Calculated properties

When monoclinic In8PbSn (C2/m) (-2.4% (010) biaxial strain) is calculated with HSE12s, the calculated VBM–CBM gap is 0.00 eV.
We ran DFT-PBEsol on Ru4Hf3Si (Im-3m) and found that its calculated VBM–CBM gap is 0.00 eV.